First-principles data

According to DD-PBE0 on HSE06 geometries, Zn(Si) in beta-CSi (3C polytype, charge 0, spin 1, about C3v symmetry, nucleus: Si with 4 C at 1.85 to 1.89 Å, 1.85 Å from the atom with the most spin, mean of 3 alike) (remark: the isotropic part lacks core polarization) has an isotropic ²⁹Si hyperfine coupling a of 9.86 MHz and an axial ²⁹Si hyperfine coupling b (A∥ = a + 2b) of 0.17 MHz.